Calculated properties

formula & system & method & remark & peak energy of the proposed reaction pathway with respect to the gaseous reactant [eV] \\
\hline
the reaction MoF6* → MoF5* + F* on Mo(321) & - & r²SCAN+rVV10//rev-vdW-DF2 & the same calculation in rev-vdW-DF2 missed its lab check; it probably has a faster way to split; no saddle, as the path falls straight to the products; a reactant or product has no intact minimum; further bonds break past the saddle & -4.10 \\
reaction AlH3(N(CH3)3)* → AlH2(N(CH3)3)* + H* on Ir(111) precovered with 11.6 Al per nm² & periodic surface cell of 1.03 square nanometres & RPBE//rev-vdW-DF2 & the surface itself rearranges; the search may have missed a lower arrangement of the layer; no saddle, as the path falls straight to the products; the top lies below the separated reactants or products & -0.59 \\
splitting of surface-bound HBr into adsorbed bromine and hydrogen atoms on N/Ti-terminated TiN(100) & - & r²SCAN+rVV10//rev-vdW-DF2 & the same calculation in rev-vdW-DF2 missed its lab check; no saddle was found on the path; a reactant or product has no intact minimum & -0.35 \\
the reaction Zn(C2H5)F* → ZnF* + C2H5* on W(110) & - & rev-vdW-DF2 & this method missed its lab check; no saddle, as the path falls straight to the products; further bonds break past the saddle; the top lies below the separated reactants or products & -2.13 \\
decomposition of chemisorbed or physisorbed AlH(CH$_{3}$)Cl to surface-bound Al(CH$_{3}$)Cl and H on Al/Ir-terminated IrAl(110) & - & r²SCAN+rVV10//rev-vdW-DF2 & the same calculation in rev-vdW-DF2 missed its lab check; no saddle was found on the path & -3.21 \\
the reaction I2* → 2 I* on Si-terminated PtSi(011) (axes b < a < c) & - & optB88-vdW//rev-vdW-DF2 & the same calculation in rev-vdW-DF2 missed its lab check; no saddle, as the path falls straight to the products; a reactant or product has no intact minimum & -2.49 \\
reaction O2* → 2 O* on Mo/N-terminated β-Mo2N(001) & - & optB88-vdW//rev-vdW-DF2 & the same calculation in rev-vdW-DF2 missed its lab check; it probably has a faster way to split; no saddle, as the path falls straight to the products; a reactant or product has no intact minimum & -3.07 \\
SiBrCl$_{3}$* → SiBrCl$_{2}$* + Cl* on the Sc/Si-terminated ScSi(010) surface (lattice constants c < a < b) & - & optB88-vdW//rev-vdW-DF2 & the same calculation in rev-vdW-DF2 missed its lab check; it probably has a faster way to split; no saddle, as the path falls straight to the products; a reactant or product has no intact minimum & -0.59 \\
the reaction Br2* → 2 Br* on Al-terminated Al3Ti(110) & - & rev-vdW-DF2 & this method missed its lab check; no saddle, as the path falls straight to the products; a reactant or product has no intact minimum & -1.79 \\
the reaction SiHCl3* → SiCl3* + H* on Rh(111) & - & RPBE//rev-vdW-DF2 & it probably has a faster way to split; no saddle, as the path falls straight to the products; the top lies below the separated reactants or products & 0.43 \\
surface decomposition of SiH$_{2}$I$_{2}$* to SiHI$_{2}$* + H* on the Si termination of NbSi$_{2}$(10-12) & - & r²SCAN+rVV10//rev-vdW-DF2 & the same calculation in rev-vdW-DF2 missed its lab check; it probably has a faster way to split; no saddle, as the path falls straight to the products; further bonds break past the saddle & -1.39 \\
O–O bond breaking (O$_{2}$* → 2 O*) on Ru(0001) at an acac precoverage of 2.5 per nm² & 1.59 nm² cell, acac: acetylacetonate & RPBE//rev-vdW-DF2 & the barrier may be far too high, as the top wasn't joined to the reactant; any barrier to entering the layer is left out; no saddle, as the path falls straight to the products; the top lies below the separated reactants or products & -1.61 \\